DFT results

| Compound | Space group | Case | Theory | Result |
|---|---|---|---|---|
| monoclinic Mg3Al2P4 | No. 15 | at 1.5 GPa | mTASK | median photon energy hν for optical transitions 6.292 eV |
| NaCaAs | F-43m | - | r2SCAN | median photon energy hν for optical transitions 4.398 eV |
| trirutile zinc tantalate | - | +1% biaxial strain parallel to (100) | r2SCAN | median photon energy hν for optical transitions 7.133 eV; strain-induced change in total energy 2.002 meV atom⁻¹; average in-plane stress (tensile positive) 2.899 GPa |
| MgLa2HfO6 | R3 | - | r2SCAN | median photon energy hν for optical transitions 8.952 eV |
| In3Al3As5Sb | P3m1 | - | LAK | median photon energy hν for optical transitions 4.463 eV |
| orthorhombic InB3N2P2 | No. 25 | +1.5% biaxial strain parallel to (010) | r2SCAN+rVV10 | median photon energy hν for optical transitions 2.323 eV; strain-induced change in total energy 10.90 meV atom⁻¹; average in-plane stress (tensile positive) 8.186 GPa |
| MgZnTiO4 | Cm | - | PBEsol | median photon energy hν for optical transitions 6.252 eV |
| monoclinic antimony sesquioxide | No. 12 | - | r2SCANh | median photon energy hν for optical transitions 6.127 eV |